First-principles data

According to DFT-PBEsol, the band of the bend of NH bonded to two Si (the higher in wavenumber of 2 such; 2 modes per cell) at the reacting site after the step N-H* + SiMe2(NMe2)2 → N-SiMe(NMe2)2* + CH4 on β-Si<sub>3</sub>N<sub>4</sub>(0001) with NH<sub>2</sub> and NH coverages of 6.0 and 6.0 nm⁻² (1.5 nm² cell) (remark: not checked against measurements; the product may have lower forms; rough, from few k-points) has an infrared intensity (per cell, summed over both in-plane directions) of 200 km/mol.

At the DFT-PBEsol level, the band of the Si-O stretch of OH bonded to Si (mixed with the motion of the slab's own bonds; 4 modes per cell) at the reacting site before the step O-H* + SiMe2(NMe2)2 → O-SiMe(NMe2)2* + CH4 on a-SiO<sub>2</sub> (4.1 OH/nm²) (1.5 nm² cell) (remark: not checked against measurements; one small patch, and a learned potential made the glass; rough, from few k-points) shows an infrared intensity (per cell, summed over both in-plane directions) of 580 km/mol.

According to rev-vdW-DF2, the band of the wag of NH2 bonded to Si (mixed with the motion of the slab's own bonds; one mode per cell) at the reacting site after the step NH3(g) → NH2* + H* (at two bonded surface atoms (bare Si and bare Si)) on (110)-oriented silicon with hydrogen surface termination outside the reaction site (1.3 nm² cell) (remark: not checked against measurements; the product may have lower forms) has an infrared intensity (per cell, field normal to the surface) of 69 km/mol.

According to r2SCAN+rVV10, the band of the torsion of OH bonded to Ge (one mode per cell) at the reacting site after the step O-H* + HfCl4 → O-HfCl3* + HCl on Ge(100)-(2×1) surface made up of H–Ge–Ge–OH dimers with all OH groups on one side of the row (1.3 nm² cell) (remark: not checked against measurements; this method's intensities are noisy on Si and Ge, and weak ones by twofold or more; the product may have lower forms) has an infrared intensity (per cell, field normal to the surface) of 0.1 km/mol.

At the DFT-PBEsol level, the band of the rock of NH2 bonded to Al (mixed with the Al-N stretch of NH2 bonded to Al; 6 modes per cell) at the reacting site before the step N-H* + MoO2Cl2 → N-MoO2Cl* + HCl on AlN(10-10) with NH<sub>2</sub> and H coadsorbed one per site on all first-layer Al and N atoms respectively (0.9 nm² cell) (remark: not checked against measurements; rough, from few k-points) shows an infrared intensity (per cell, summed over both in-plane directions) of 440 km/mol.

According to DFT-PBEsol, the band of the Si-O stretch of O bonded to two Hf and Si (mixed with the skeletal bend at Si bonded to three C and O; one mode per cell) at the reacting site after the step SiMe3(NMe2) → SiMe3* + NMe2* on adsorbate-free monoclinic HfO<sub>2</sub>(-111) (1.3 nm² cell) (remark: not checked against measurements; the product may have lower forms; rough, from few k-points) has an infrared intensity (per cell, summed over both in-plane directions) of 42 km/mol.